{"compound": "bare Cu(111) surface", "system": "reaction [C6H6N]* + SiH(NMe2)3 → NMe2* + [C6H6N]SiH(NMe2)2 (SiH(NMe2)3 = tris(dimethylamino)silane) at a full inhibitor layer of aniline (bound by aniline → C6H6N* + ½ H2; 5.4 per nm²), 1.48 nm² surface unit cell", "method": "r2SCAN+rVV10", "remark": "not checked against measurements; a higher saddle may lie on the way; a surface atom is drawn up, over an unknown barrier; an inhibitor lifts off the surface, over an unknown barrier; from a constrained structure, not a true saddle", "transition-state energy (relative to the separated reactants) [eV]": 1.91, "activation barrier (from the adsorbed state) [eV]": 2.35}